Computed values

ordered Hf₀.₂₅Ti₀.₇₅O₂ (C2/m), under uniaxial strain of -0.8% in the [001] direction; GGA-PBE; volume 11 Å³ per atom